{"compound": "SrSi2", "space_group": "P4332", "system": "(001) surface, 4.9 Å film", "method": "revPBE", "WF [eV]": 2.84}
{"compound": "Al4TeSe2S", "space_group": "P3m1", "system": "substitutional Ge impurity at the Al site (site 4 of 4), biaxially strained by +0.75% in the ordered crystal's own (0001) plane, 1 out of 16", "method": "PBE+D3(BJ)", "a [angstrom]": 3.799, "unit-cell edge length c [angstrom]": 16.18, "doped-site bond distance d_avg, averaged over the 4 nearest neighbours [angstrom]": 2.548, "change in average atomic volume [%]": -0.289}
{"compound": "InGaAl8As10", "space_group": "P1", "system": "neutral As monovacancy (site 8 of 10), 40-atom supercell, referenced to the pure elements", "method": "DFT (PBE)", "energy of formation [eV]": 3.87}
{"compound": "Hg2Zn3SeTe4", "space_group": "Imm2", "method": "DFT-LDA", "remark": "without LO-TO splitting", "highest-frequency Γ mode without LO–TO splitting [cm⁻¹]": 199}
{"compound": "ZrSnTe", "space_group": "P4/nmm", "system": "neutral Te-on-Zr antisite defect, 24-atom supercell, referenced to the pure elements", "method": "DFT-LDA", "energy of formation [eV]": 3.88}
{"compound": "ZrTi2Si3O12", "space_group": "P1", "method": "DFT (PBEsol)", "remark": "doubtful", "conduction-band effective mass [m_e]": 7.21}
{"compound": "PtTe", "space_group": "R-3m", "system": "neutral Pt monovacancy, supercell of 28 atoms, under platinum-rich conditions", "method": "DFT (PBE)", "remark": "doubtful: it includes the strain energy of another functional's geometry", "energy of formation [eV]": 1.56}
{"compound": "In3Ga3Al2N8", "space_group": "Cm", "method": "DFT (PBE)", "mean nearest-neighbour (NN) distance of aluminum for a coordination number of 4 [angstrom]": 1.968}
{"compound": "ZrTiO4", "space_group": "Pmn21", "system": "(100) surface, 5.8 Å film", "method": "DFT (PBEsol)", "valence band maximum below the vacuum level [eV]": 7.55}
{"compound": "Pd3PtS4", "space_group": "Fmmm", "method": "MACE-MPA-0 (machine-learned potential)", "bulk modulus [GPa]": 103}
{"compound": "GeSi5", "space_group": "Imm2", "system": "(010) surface, 11.7 Å film, hydrogen-capped", "method": "DFT-LDA", "conduction band minimum below the vacuum level [eV]": 3.77}
{"compound": "Sc2AlInN4", "space_group": "Cm", "method": "DFT (PBEsol)", "bulk modulus [GPa]": 208}